First-principles data

When an antiparallel bilayer of Bi2Se3 on InSe midway between AbbA BaCbA and AbbA CbAcB stacking (stacking written from the bottom layer up, anion sites capitalized, lattice mismatch fully accommodated by strain) is calculated with LDA (remark: not checked against measurements), the energy relative to AbbA BaCbA stacking is 12.52 meV per unit cell, the interlayer distance between facing atomic planes is 2.885 Å and the dipole potential step (upper vacuum relative to lower vacuum) is -18.4 mV.